Formula	Symmetry	Theory	Remark	Excess enthalpy over a mechanical mixture of Fm-3m TiFe₂Si and Fm-3m TiRu₂Si [meV atom⁻¹]
Fe2 Ru4 Si3 Ti3	Imm2, #44	HSE06 hybrid DFT	doubtful: it includes the strain energy of another functional's geometry	26.05